Computed values

| Crystal | Space group | Case | observed | Theory | Remark | Result |
|---|---|---|---|---|---|---|
| HfTaC2 | Cm, #8 | (001) plane strained biaxially by -2% | - | r2SCAN | - | longest Hf–X distance (X = first-shell neighbor) 2.306 Å; strain perpendicular to the (001) plane 1.004 % |
| face-centered tetragonal In | - | - | C11 = 44.5 GPa (single crystal, 293 K), C12 = 40.06 GPa (bct, single crystal, 300 K), C13 = 41.51 GPa (tetragonal, single crystal, 300 K, adiabatic), C33 = 44.6 GPa (tetragonal, In type) | PBEsol | - | DOS near E_F (about ±0.2 eV) 0.448 states/eV per atom; average Fermi velocity 15.11 10⁵ m/s; stiffness matrix element C11 53.15 GPa; stiffness matrix element C12 38.86 GPa; stiffness matrix element C13 42.41 GPa; stiffness matrix element C33 49.09 GPa |
| FeCoNi2 | Pmm2, #25 | - | - | PBEsol | - | net spin moment 1.39 μB/atom |
| ordered W0.75Mo0.25Te0.25Se1.75 | Pm, #6 | (001) plane strained biaxially by -3% | - | MACE-MPA-0+D3(BJ) (machine-learned potential) | - | strain energy 27.41 meV atom⁻¹; average in-plane normal stress (+ tensile, − compressive) -7.035 GPa |
| ZnSiN2 | R3m, #160 | - | - | LDA | - | calculated bandgap 0.82 eV |
| Sr3ZrTiO7 | I4mm, #107 | - | - | rigid-ion Morse (force field) | - | bulk modulus K 135 GPa |
| NbWAl6 | P4/mmm, #123 | external pressure of 16 GPa | - | PET-OMat-S (machine-learned potential) | without LO-TO splitting | top zone-centre optical mode 434 1/cm |
| RhCo4Ni | P3m1, #156 | - | - | LDA | - | net spin moment 1.23 μB/atom |